| Crystal | Space group | Functional | Result |
|---|---|---|---|
| CsNdW2O8 | C2/c | Boltzmann equation in r2SCAN | share of the lattice thermal conductivity that is tunnelling between modes at 300 K by the Boltzmann equation in r2SCAN 9.00 %; ratio of the best direction's lattice thermal conductivity to the worst's at 300 K by the Boltzmann equation in r2SCAN 1.23; lattice thermal conductivity in its worst direction at 300 K by the Boltzmann equation in r2SCAN 2.75 W/(m K); mean width of the phonons, as a share of their frequency, at 300 K by the Boltzmann equation in r2SCAN 1.60 %; mean lattice thermal conductivity in r2SCAN at 300 K 2.99 W/(m K) |
| La4PtCTe2 | R-3m | r²SCAN | bulk modulus 68 GPa |
| scheelite-type sodium bismuth tungstate | I4̄ | r²SCAN | bulk modulus 80 GPa |
| ordered GeTe₀.₇₅Se₀.₂₅ | P6₃mc | HSE06 | theoretical band gap 0.28 eV |
| WSb₂O₈ | Pc | r2SCAN+rVV10 | volume 11.6 Å³ per atom |
| NaHg₇ | P6̄m2 | r²SCAN | volume 25.8 Å³ per atom |
| Sr₃YO₄ | C2/m | r2SCAN+rVV10 | contrast of the reflectance between polarisations at 633 nm 7 points; mean ε2 of the transitions between bands from 800 to 2500 nm 2.0; mean absorption of a small sphere in water from 700 to 1350 nm 55.3 μm² per μm³; mean absorption of a small sphere in water from 400 to 700 nm 4.7 μm² per μm³ |
| radium bromide (RaBr₂) | Fm3̄m | r2SCAN, averaged at 300 K, over all directions | mean hole mass 1.29 mₑ |